Q: What does r2SCAN+rVV10 give for KPt₂AlO₆ (P3̄1m, #162)?
A: The bulk modulus is 68 GPa.